Computed values

Calculations on a neutral missing Nb atom in strontium pyroniobate [C2/m] (relative to the pure elements, supercell of 33 atoms) with r²SCAN+D3(BJ) (remark: doubtful: the cell isn't fully relaxed) yield a defect formation energy of 14.24 eV.
With r²SCAN, we obtain for the (11-20) surface of Ti4AlGeN2 [P-6m2] (6.0 Å film) a mean distance to the nearest neighbour of 2.157 Å, a distance between the film's outermost nuclei of 5.034 Å and a shortest distance between two atoms of 1.921 Å.
Calculations on a two-dimensional crystal of ZrTeSe4 [P2/m] (1 layer thick) with rev-vdW-DF2 yield an electron affinity of 4.87 eV.
Calculations on Pb incorporated on the Zr sublattice (8-fold site) in Zr5Ge3O [P-31m] (sublattice concentration 1/30) with PET-OMat-S (machine-learned potential) yield a substitution energy of 3.24 eV.
Calculations on a neutral Sr-on-Nb antisite defect in strontium iron niobate [P2_1/c] (supercell of 40 atoms) with PBEsol+U (remark: not the ground state) yield a calculated gap between filled and empty levels of 0.102 eV.
With PET-OMat-S (machine-learned potential), we obtain for Pb3Cu2MnSc3 [Amm2] a volume of 20.7 Å³ per atom.
Calculations on Sr2TaNbO6 [Fm-3m] with HSE06 (remark: doubtful: it includes the strain energy of another functional's geometry) yield an energy of formation of -2.90 eV per atom.
With MS0, we obtain for Y incorporated on the Sc sublattice in Rh3ScB4 [P6_3/m] (sublattice concentration 1/4) a density of states within about 0.4 eV of the Fermi level of 0.173 states/eV per atom.
With r²SCAN+rVV10, we obtain for Sb substituting for S (next to 6 Sr) in Sr4PbS5 [I4/mmm] (1 in 25) a calculated widest gap near the Fermi level of 1.315 eV and a calculated gap between filled and empty levels of 0.000 eV.
With HSEsol+SOC, we obtain for the (100) facet of Zn2AuMg [I-4m2] (6.1 Å slab) (remark: doubtful) a work function of 4.10 eV.
With sX-LDA, we obtain for S incorporated on the N sublattice in antiperovskite copper palladium nitride (sublattice concentration 1/8) a density of states within about 0.4 eV of the Fermi level of 0.085 states/eV per atom.
Calculations on strontium pyroantimonate [Cmc2_1] with SevenNet-l3i5 (machine-learned potential) yield an energy of formation of -2.02 eV per atom.
As measured, CdAs2 (I4122) has a formation enthalpy of -4.2 kcal/mol (298 K). Calculations on cadmium diarsenide [Pna2_1] with r²SCAN yield an energy of formation of -0.15 eV per atom.
With DD-PBE0, we obtain for CuI2Br [P2_1/m] a calculated band gap of 1.23 eV.
With r²SCAN+rVV10, we obtain for Cd2HgO3 [R-3m] a volume of 14.9 Å³ per atom.
Calculations on the (110) facet of Al2CuCo2 [I4/mmm] (6.0 Å slab) with vdW-DF2 yield a net moment of 0.45 μB per atom.
Calculations on ordered Rb0.6Li0.4I [Immm] with r²SCAN yield a mean electron mass of 0.32 electron masses.
With LDA, we obtain for BiCuAuIn [P3m1] a density of states within about 0.4 eV of the Fermi level of 0.378 states/eV per atom.
Calculations on a neutral missing Pt atom (next to 12 Pt) in AgPt4 [R-3m] (35-atom simulation cell, Ag-rich chemical potentials) with HSE06 (remark: doubtful: it includes the strain energy of another functional's geometry) yield a defect formation energy of 0.64 eV.
Calculations on the (100) facet of MnCrSb2O8 [Cmmm] (9.6 Å slab) with HSE12s (remark: not the ground state) yield a density of states within about 0.2 eV of the Fermi level of 0.046 states/eV per atom, a spin polarisation near the Fermi level of -45.41 % and a largest spin moment on one atom of 3.588 μB.
With rev-vdW-DF2, we obtain for the (11-20) surface of Hf2ZrTiN4 [R-3m] (4.7 Å film) a density of states within about 0.2 eV of the Fermi level of 0.620 states/eV per atom.
With HSE06, we obtain for a neutral Ir vacancy in LaIrAl [Pnma] (24-atom cell, from the pure elements) (remark: doubtful: it includes the strain energy of another functional's geometry) a defect formation energy of 2.12 eV.
Calculations on a neutral missing Ta atom in TaHfSe4 [P-3m1] (relative to the pure elements, supercell of 36 atoms) with PET-OMAD-S (machine-learned potential) (remark: doubtful: it includes the strain energy of another functional's geometry) yield a defect formation energy of 3.28 eV.
Calculations on the (110) facet of FeZr3N [Cmcm] (9.3 Å slab) with HSE06 (remark: doubtful: it includes the strain energy of another functional's geometry) yield a surface energy of 2.22 J/m².